First-principles data

Calculations on ordered CsMgZn3As1.5P1.5 (space group Fmm2, No. 42) (Fmm2-ordered, unlike-pair fraction 47%) with PET-OMat-S (machine-learned potential) yield an energy difference ΔE with respect to the C2 arrangement having 73% dissimilar-atom pairs of 3.099 meV/atom.